DFT results

| formula | space group | case | method | remark | result |
|---|---|---|---|---|---|
| YAlO3 | Pnma | interstitial Al | DFT-HSE06 | further charges may be stable | E<sub>ZPL</sub> (hole capture, initial charge +2) 4.72 eV; relaxation energy for hole capture in charge state +2 1.95 eV; luminescence peak if a centre of charge +2 captures a hole radiatively 2.77 eV; spectral width of the emission at room temperature (h⁺ capture, initial q = +2) 0.85 eV |
| Ruddlesden–Popper Sr3Ti2O7 | I4/mmm | Ti on Sr's site, site 4e at 0 0 0.18 | r2SCAN with HSE06 band edges | further charges may be stable | E<sub>ZPL</sub> (hole capture, initial charge +1) 3.13 eV; relaxation energy for hole capture in charge state +1 1.15 eV; avg. phonon energy (h⁺ capture at q = +1) 55 meV; lower limit of the Huang-Rhys parameter for hole capture at q = +1 20.8; classical activation energy for non-radiative capture of a hole by the defect with charge +1 0.85 eV; luminescence peak if a centre of charge +1 captures a hole radiatively 1.98 eV |